Computed values

Crystal; System; Functional; Remark; Initial-state oxygen 1s core-electron binding energy minus its mean value in the film without defects [eV]; Initial-state O 1s core-level binding energy shift relative to the same atom in the defect-free structure [eV]
amorphous In-Ga-O with In:Ga = 1:2; "O atom (neighbours Ga at 1.80 Å (which has 4 O), Ga at 1.83 Å (4 O), In at 2.22 Å (4 O); 3.0 Å from the defect) at an O vacancy (charge 0; the missing O was bonded to 1 In and 3 Ga; nearest metals In at 1.8 Å, Ga at 1.9 Å, Ga at 2.3 Å, Ga at 2.3 Å and Ga at 3.2 Å)"; r2SCAN meta-GGA; "not checked against measurements; a learned potential made the glass; with the core hole its sign may differ"; -0.04; -0.51
amorphous In-Ga-Zn-O (In:Ga:Zn = 2:1:2); "O atom (bonded to 2 In and 2 Zn; 2.80 Å from the defect) (the lower in shift of 2 such) at an O vacancy (charge +2; the missing O was bonded to 1 Ga and 3 Zn; nearest metals Ga at 1.8 Å, Zn at 2.0 Å, Zn at 2.2 Å, Zn at 2.7 Å and In at 3.6 Å)"; r2SCAN meta-GGA; "not checked against measurements; a learned potential made the glass; without the cell's charged background, about 0.2 eV higher per unit of positive charge; with the core hole its sign may differ"; 0.27; 0.21